Simulation summary

Si–H bond scission by OH⁻(aq) in the SiGe model cluster Si(GeH₃)(SiH₃)₂–H, plus 3 explicit H2O, etchant conc. 1 M, proceeding associatively; PBE0-D3(BJ)/SMD//B3LYP-D4 (remark: this method missed its lab check; the change with temperature is unreliable); log10 of the Eyring rate per bond in s⁻¹ (80 °C, 1 mol/L of etchant) -0.5
TiN(111) capped by 1 ML O in the next-layer N positions, with one in three O bearing H, reaction OH* + H2 → H* + H2O, cell footprint 0.93 nm²; r2SCAN+rVV10; Bader charge of the reacting O atom at the transition state -1.25 e
gaseous GeCl3(OMe); PBE0-D3(BJ); shortest Ge-Cl distance (centre to ligand) 2.105 Å; longest Ge-Cl distance (centre to ligand) 2.124 Å; Ge-O distance (centre to ligand) 1.738 Å; intrinsic atomic orbital charge on the central Ge 1.20 e; Bader charge on the central Ge 2.12 e
CC(O)CC(CF₃)O* → CC(O)CC(CF₂)O* + F* on the Al-terminated θ-CuAl₂(001) surface; harmonic transition-state theory on optB88-vdW//rev-vdW-DF2 (remark: the same calculation in rev-vdW-DF2 missed its lab check on barriers; the surface itself rearranges); log10 of the forward rate constant in s⁻¹ (200 °C) 10.5; log10 of the forward rate constant in s⁻¹ (300 °C) 10.8; log10 of the forward rate constant in s⁻¹ (400 °C) 11.0; log10 of the backward rate constant in s⁻¹ (300 °C, per site at unit coverages) -4.2
SiH2(NHtBu)2 adsorbed on bare AlN(10-10), molecularly adsorbed at 0.59 per nm²; r2SCAN+rVV10 (remark: partly dissociated, with a bond stretched by over 18%); shortest bond from adsorbate N to surface Al 1.90 Å; shortest bond from adsorbate Si to surface N 1.75 Å; largest change in Si-N bond length on adsorption 0.452 Å; largest change in C-N bond length on adsorption 0.052 Å; largest change in Si-H bond length on adsorption -0.017 Å
individual Cu atom on a free-standing 1H-MoTe₂ monolayer in which O occupies one Te site of the upper Te plane; r2SCAN+rVV10 (remark: not checked against measurements); barrier to pass through the sheet from where it lands (from above) 0.76 eV; barrier to pass through the sheet from where it lands (from below) 0.74 eV
Si(100)-(2×1), with one H on each dimer atom, MoO2Cl2 adsorbed on a full inhibitor layer of butylphosphonic acid (bound by BuPO3H2 + H* → PC4H10O3* + H2; 5.1 per nm²), less one molecule per cell,, 1.18 nm² cell, gas at 10 Pa; transition-state theory on optB88-vdW//r2SCAN+rVV10 (remark: not checked against measurements; with estimated vibrations); log10 of the equilibrium fractional coverage by the intact molecule, ignoring reactions (400 °C) -6.7
H-terminated Si(100)-(2×1) (one H per dimer atom) vs. a-SiO₂ (4.1 OH/nm²), initial uptake of GeH4 with no inhibitor, precursor pressure of 10 Pa; transition-state theory on optB88-vdW//r2SCAN+rVV10 (no better than guessing on published processes) (remark: r2SCAN+rVV10 missed its lab check on sticking probabilities; first steps on ideal surfaces, not a film's selectivity; one patch of a glass that a learned potential made; the reference surface relaxed to a lower form; the slab has a lower form; this approach missed its lab check on selectivity); log10 of the uptake rate on H-terminated Si over that on SiO2 (400 °C) -4.2; log10 of the uptake rate on H-terminated Si over that on SiO2 (500 °C) -3.5; log10 of the uptake rate on H-terminated Si over that on SiO2 (600 °C) -2.9
the gas-phase reaction Al(CH2CHCH2)(C2H5)2 → AlH(CH2CHCH2)(C2H5) + C2H4; ωB97M-V//PBE0-D3(BJ) (remark: this method missed its lab check on main-group barriers; a bond opens before this saddle, over an unknown barrier); activation enthalpy at 298 K (one step) 135.5 kJ/mol
gaseous WOI2, name: diiodooxotungsten; CCSD(T)//ωB97X-D3(BJ) (remark: not checked against measurements); vertical ionization energy 8.13 eV; adiabatic ionization energy 8.14 eV; adiabatic electron affinity 2.16 eV
gas-phase oxidative addition RhCp(CO) + H2O → RhHCp(OH)(CO); ωB97X-D3(BJ); Hirshfeld charge on the Rh in the first reactant 0.22 e; O-H distance (reacting bond in the second reactant) 0.96 Å; O-H Mayer bond order (reacting bond in the second reactant) 1.00; Hirshfeld charge on the O in the second reactant -0.33 e
(Ca, Zr)-codoped w-AlN with Ca on 8.33% and Zr on 8.33% of cation sites, (0001) film, biaxial strain ε = -1%, one quasi-random cation arrangement in an Al₄₀Ca₄Zr₄N₄₈ cell; PBEsol (remark: the same calculation in r2SCAN+rVV10 missed its lab check); optical permittivity perpendicular to c 5.10; optical permittivity along c 5.37
gas-phase reaction NH3 → NH2 + H; ωB97M(2)//PBE0-D3(BJ) (remark: not checked against measurements); reaction enthalpy at 298 K 450.0 kJ/mol
the gas-phase dissociation IrH2F2⁺ (rearranged) → IrH2F⁺ + F; ωB97M-V//ωB97X-D3(BJ) (remark: not checked against measurements); dissociation energy at 0 K 4.19 eV
wurtzite GaN, H at an interstitial site neighboring a Ga vacancy, charge -1, spin 1/2, about C1 symmetry, nucleus: Ga with 4 N at 1.94 to 1.95 Å, 4.74 Å from the atom with the most spin; PBEsol on HSE06 geometries (remark: rough, as it's sensitive to the k-mesh; the isotropic part lacks core polarization); isotropic ⁶⁹Ga hyperfine coupling a 5.77 MHz; axial ⁶⁹Ga hyperfine coupling b (A∥ = a + 2b) 1.67 MHz
Br in place of one Ru atom 4.4 Å below the Ru(10-11) surface; BEEF-vdW on rescaled rev-vdW-DF2 geometries (remark: the same calculation in rev-vdW-DF2 missed its lab check on pure metals); substitution energy (Br taken from gaseous HBr minus ½ H2, Ru returned to solid Ru) 4.33 eV
isolated Re⁰–Au⁰ atom pair, lowest state found, a positive value means Au is the positive end of the dipole; scalar-relativistic r2SCAN; dipole moment (1 Å apart) -1.11 D; dipole moment (1.1 Å apart) -1.34 D; dipole moment (1.2 Å apart) -0.15 D; dipole moment (1.3 Å apart) -0.40 D; dipole moment (1.4 Å apart) -0.62 D; dipole moment (1.5 Å apart) -0.12 D
polar orthorhombic (Pca21) HfO2 with Y on 6.25% of the cation sites, compensating vacancies on 1.56% of the O sites and uncompensated vacancies on 1.56% of the O sites, stress-free, one quasi-random Hf30Y2O62 cell, lowest unconstrained path found for polarization reversal in 32 formula units; HSE06 on r2SCAN+rVV10 geometries (remark: not checked against measurements; a path that begins at a vacancy wasn't tried); switching barrier 60.4 meV per formula unit
otherwise bare Si₀.₅Ge₀.₅(001)-2×1 surface, biaxially strained by −2.0% to match the in-plane lattice of Si, reaction CH2* → CH* + H* (decomposition of an adsorbed fragment; the group's H moves to a surface Si atom that is two bonds from its site) bridging the two atoms of one dimer (Si and Si), cell cross-section 2.36 nm² parallel to the surface; r2SCAN+rVV10 (remark: one random arrangement of the alloy); zero-point correction to the activation barrier -0.18 eV; zero-point correction to the reaction energy -0.08 eV
the first intermediate in the aqueous cleavage of the Si-Si bond of Si(SiH3)2(OH)-SiH3 (a cluster model of silicon) by HF2⁻, 2 further explicit waters, etchant at 1 mol/L, associative path; at this point: adduct; ωB97M-V/SMD//B3LYP-D4; Si-Si Wiberg bond order (bond to the leaving group) 0.96; intrinsic atomic orbital charge on the central Si 0.55 e; intrinsic atomic orbital charge on the leaving Si 0.37 e; Si-F Wiberg bond order (new bond) 0.33
gas-phase reaction [WI5]2 → 2 WI5; a collision-limit estimate on r2SCAN-D4//PBE0-D3(BJ) (remark: not checked against measurements; a ground state's spin is unsure; at the collision or kT/h limit); log10 of an upper bound on the high-pressure rate constant in s⁻¹ (200 °C) 13.0
a free-standing (112) film of 8 cation layers cut from tetragonal (P42/nmc) ZrO2, indexed on a 3.6 × 3.6 × 5.2 Å cell, with 1 × (O replaced by NH) on each face per 37 Å² cell; one-shot HSE06 on r2SCAN+rVV10 orbitals and geometries (remark: not checked against measurements; it may have no barrier to the lower form; only metastable); surface energy (mean of both faces, relative to the crystal and free NH3 and H2O at 0 K) 1.99 J/m2; energy relative to the bulk monoclinic (P21/c) phase and free NH3 and H2O at 0 K 671.1 meV per cation; energy change from the bare film (per O replaced by NH, taking up NH3 and giving off H2O, negative if favorable) 0.890 eV
a (110) superlattice of perovskite SrTiO3 and BaTiO3, 2 and 2 cation planes in turn, stress-free, space group Pc, pseudocubic axes a ≤ b; PBEsol (remark: the same calculation in r2SCAN+rVV10 missed its lab check; the cell is polar, so this may be a frozen ferroelectric's response; omits the quantum motion that keeps real SrTiO3 non-polar); soft-mode frequency along a 114 cm-1; soft-mode frequency along b 114 cm-1; soft-mode frequency along c 113 cm-1; soft-mode share of the ionic permittivity along a 0.15; soft-mode share of the ionic permittivity along b 0.15; soft-mode share of the ionic permittivity along c 0.26
clean Cu₂O(111) surface, ordered monolayer of the sulfonic acid C10H5F17O3S (R-SO3H → RSO3* + H*, R = 1H,1H,2H,2H-perfluorodecyl, H* on a surface anion); r2SCAN+rVV10 on rev-vdW-DF2 geometries (remark: this kind of calculation missed its lab check; a non-stoichiometric surface may be more stable; at one density or more, includes a rearrangement of the surface); packing density with the lowest energy per molecule (out of 1.61, 2.15 and 3.23) 3.23 molecules/nm²